Calculated properties

compound, method, "r(Zn-N), leaving ligand, reactant geometry [Å]", total bond order to the leaving ligand (Wiberg-Mayer analysis), relaxed force constant of the dissociating bond [N/m], "Q_Bader(L), L = leaving ligand, reactant geometry [e]", electronic dissociation energy with fragments kept at their geometries in the reactant [kJ/mol]
gas-phase reaction ZnH(NHtBu) → ZnH + NHtBu, PBE0-D3(BJ), 1.801, 0.47, 351, -0.54, 334